First-principles data

compound  symmetry  system  theory  result
rock-salt ScN  -  biaxially strained by +2% in the (001) plane, cell otherwise fixed  DFT-PBEsol  lowest optical phonon at the zone centre (negative if imaginary) 245.1 cm⁻¹
Ge2SnSiO8  P1  -0.75% biaxial strain in the (001) plane  DFT (LDA)  calculated band gap 3.30 eV